Computed values

## ordered Hg0.25Zn0.75S [P3m1, #156]
GLLB-SC results
m_e*: 0.17 m_0

## ordered Hf0.5Ti0.5O2 [Pmmm, #47], +6.75% shear deformation between [100] and [010]
GGA-PBE results
m_e*: 0.93 m_0

## NaPSe2 [C2/m, #12]
r²SCAN results
remark: doubtful
m_e*: 0.48 m_0

## scheelite-type KO4I, lattice fixed to that of KO4Br
GGA-PBE results
m_e*: 0.72 m_0

## alpha-BeCl2
LDA results
m_e*: 0.57 m_0

## InGa2AlSb4 [Pmm2]
LDA results
remark: doubtful: the gap is so narrow that the bands may be inverted
m_e*: 0.02 m_0

## CrO3 [Ama2, #40], uniaxial strain ε = +1% along [100]
r²SCAN results
remark: doubtful
m_e*: 7.82 m_0

## Ag3PS4 [Pmn21]
GGA-PBEsol results
m_e*: 0.19 m_0

## MgSiO3 [R3c]
RPBE results
m_e*: 0.44 m_0

## La3AgSiS7 [P63], -1% biaxial strain in the (0001) plane
GGA-PBE results
remark: doubtful
m_e*: 1.04 m_0

## HgGa2S4 [P-42m, #111]
r²SCAN results
m_e*: 0.18 m_0

## Sr3Sn2O7 [I4/mmm, #139]
r²SCAN results
m_e*: 0.34 m_0